DFT results

compound; system; functional; remark; binding energy per atom against free atoms (positive if bound) [eV]
Sb cluster with 4 atoms on H-covered Si(111), at one H per top Si atom; lowest-energy geometry found, no chemical reaction with the support; rev-vdW-DF2; the same calculation in r2SCAN+rVV10 missed its lab check; 2.52